DFT results

compound	system	theory	remark	max. Kr depth relative to the highest host atom (positive below, negative above) [angstrom]	minimum projectile–Si separation during the impact [angstrom]	maximum recoil energy E_r,max of Si slab atoms [eV]
clean Si(100) (p(2×2), buckled dimers)	one impact of a neutral 25 eV Kr atom, normal incidence, aimed 0.1 Å from the topmost Si atom, impact parameters 0.10 Å to top-layer Si and 1.82 Å to Si lying 1.4 Å below the top, slab temperature 0 K	r2SCAN molecular dynamics	one trajectory, not a mean	1.55	1.80	13.22